Computed values

Calculations on H at an interstitial site in TbTaO₄ (C2/c) with r2SCAN with HSE06 band edges (remark: 4f levels left out) yield a transition level (-/+) above Ev of 4.03 eV and a transition level (-/+) below Ec of 1.67 eV.
Calculations on an O monovacancy in Ca₂Sb₂O₇ (Imma) (Wyckoff position 8h (0, 0.09, 0.27)) with HSE (remark: further charges may be stable) yield a transition level (0/2+) above Ev of 2.42 eV and a transition level (0/2+) below Ec of 1.36 eV.
With DD-RSH-CAM, we obtain for a Te monovacancy in Ge₃TeSe₂ (P3m1) (remark: further charges may be stable) an acceptor level (-/0) above Ev of 0.00 eV, an acceptor level (-/0) below Ec of 0.55 eV, a double acceptor level (2-/-) above Ev of 0.00 eV and a double acceptor level (2-/-) below Ec of 0.55 eV.
Calculations on an O self-interstitial in ordered Mg₀.₇₅Zn₀.₂₅O (P4̄3m) with r2SCAN with HSE06 band edges (remark: further charges may be stable) yield a donor level (0/+) above Ev of 0.81 eV, a donor level (0/+) below Ec of 3.65 eV, a transition level (2-/0) above Ev of 3.78 eV and a transition level (2-/0) below Ec of 0.67 eV.
Calculations on Fe at an interstitial site in zinc-blende CdS (F4̄3m) with HSE (remark: further charges may be stable) yield a double donor level (+/2+) above Ev of 1.77 eV and a double donor level (+/2+) below Ec of 0.34 eV.
Calculations on Mg on Si's site next to O on N's site in β-Si3N4 (P63/m) with HSE (remark: the host may rearrange around Mg_Si–O_N(-3)) yield a transition level (3-/-) above Ev of 5.51 eV and a transition level (3-/-) below Ec of 0.27 eV.
With r2SCAN+rVV10 with HSE06 band edges, we obtain for H at an interstitial site in ordered Cd₀.₇₅Zn₀.₂₅Se (P4̄3m) a transition level (-/+) above Ev of 1.53 eV and a transition level (-/+) below Ec of 0.17 eV.
Calculations on Sc-site Fe in Sc₂CF₂ (P3̄m1) with r2SCAN+rVV10 with HSE06 band edges (remark: further charges may be stable) yield a double donor level (+/2+) above Ev of 0.33 eV, a double donor level (+/2+) below Ec of 1.52 eV, a donor level (0/+) above Ev of 0.52 eV, a donor level (0/+) below Ec of 1.33 eV, an acceptor level (-/0) above Ev of 1.12 eV and an acceptor level (-/0) below Ec of 0.73 eV.